Simulation summary

GeC, sheet / HSE06+D3(BJ) / ionization potential: 5.26 eV